InGa3P4 (P3m1), biaxially strained by -1.2% in the (10-10) plane / PBEsol (remark: doubtful) / total (electronic + ionic) dielectric constant 12.5
Co2CdGe2 (C2/m) / LDA / cell volume per atom 14.4 Å³ per atom